| compound | symmetry | method | lowest optical phonon at the zone centre (negative if imaginary) [cm⁻¹] |
|---|---|---|---|
| tetragonal Al2ScTiZn4 | P4/mmm | DFT-PBEsol | 17.04 |
| monoclinic AlInSSe | Pm | r²SCAN+D3(BJ) | 50.41 |